Simulation summary

AuAgCuIn₃ (C2/m, no. 12), (1 1 0) surface, slab thickness = 14.1 Å
functional: r²SCAN
mean nearest-neighbor separation: 2.684 angstrom
z_max − z_min of the slab's atomic positions: 12.73 angstrom
separation of the closest pair of atoms: 2.484 angstrom

Ti4C2GeSn (P-6m2), (11-20) surface, 4.7 Å film
functional: r²SCAN+rVV10
γ_surf: 2.48 J m-2